DFT results

SevenNet-l3i5+D3(BJ) (machine-learned potential) gives In3AlP2Sb2 in R3m (+1% uniaxial strain along [11-20]) a total energy per atom referenced to zero strain of 0.453 meV per atom and a tension-positive uniaxial stress of 0.518 GPa.